Calculated properties

MoPt (Pmma)
functional: PBEsol
electron-phonon interaction constant lambda: 0.508
electron mean free path λ (300 K): 5.456 nm